Task: estimate the DD-PBE0 on HSE06 geometries result for the hydrogen–tungsten complex (H_{i}–W_{Hf}) in monoclinic hafnia (P21/c) (charge -1, spin 1, about C1 symmetry, nucleus: Hf with 7 O at 2.03 to 2.27 Å, 3.3 Å from the atom with the most spin).
Answer: net spin on the atom (in its Voronoi cell) 0.005 electrons